vacancy-compensated Al-doped Pca2₁ HfO₂, Al on 6.25% of cation sites and vacancies on 1.56% of O sites, lattice-matched to the polar phase's (111) plane under -2% biaxial strain, own minimum-energy orientation, cation disorder from a single Hf₃₀Al₂O₆₃ SQS by GGA-PBEsol (remark: not checked against measurements; the best-oriented polar phase is strongly distorted) → calculated band gap (counting any defect levels) 4.0 eV
LuNi₂Si₂ (space group I4/mmm) by r²SCAN (remark: not checked against measurements) → product ρλ of resistivity and mean free path (constant mean free path, along a) 11.5 ×10⁻¹⁶ Ω m², product ρλ of resistivity and mean free path (constant mean free path, along c) 7.39 ×10⁻¹⁶ Ω m², product ρλ of resistivity and mean free path (constant mean free path, averaged over directions) 9.70 ×10⁻¹⁶ Ω m²
InGaZnO₄ (space group P2/m), Li substitutional on Zn next to a F substitutional on O, Ga and Zn ordered in rows, charge +2, spin 1, on the O site with 3 In and 1 Zn at a mean 2.12 Å, about C1 symmetry by HSE06 → net spin on all the F atoms 0.01 electrons, net spin on all the Ga atoms -0.04 electrons, net spin on all the In atoms -0.01 electrons, net spin on all the Li atoms -0.01 electrons, net spin on all the O atoms 2.03 electrons, net spin on all the Zn atoms 0.01 electrons
AlOF in the amorphous phase, ligand transfer F* + SiCl2(CH3)2 → Cl* + SiFCl(CH3)2, which hands Cl to a top Al atom (originally bonded to 4 F and 2 O), 1.39 nm² surface cell by r2SCAN+rVV10 (remark: one site of one small amorphous model; the starting site has a lower form) → Bader charge of the reacting F atom at the transition state -0.91 e, Bader charge of the reacting Si atom at the transition state 2.94 e, Bader charge of the reacting Cl atom at the transition state -0.78 e